Computed values

| formula | symmetry | theory | result |
|---|---|---|---|
| Sr₂GaN | Pnma, #62 | r²SCAN+rVV10 | states at the Fermi level per eV per atom of its element (Sr 4d) 0.31; states at the Fermi level per eV per atom of its element (Ga 4s) 0.009; states at the Fermi level per eV per atom of its element (Ga 4p) 0.57; states at the Fermi level per eV per atom of its element (N 2p) 0.15 |
| PbTcO4Cl | C2/m | r²SCAN+rVV10 | formation energy -1.49 eV/atom |
| Cu₁₂Sb₄S₁₃ | I4̄3m, #217 | DFT (r2SCAN) | field gradient Vzz (Sb) -23.6 ×10²¹ V/m²; field gradient's asymmetry (Sb) 0.00; quadrupole coupling size (Sb) 310 MHz; highest NQR line (Sb) 93.1 MHz |
| Sr₂Rh₃Si | R3̄m, #166 | DFT (r2SCAN) | states at the Fermi level 0.46 per eV per atom |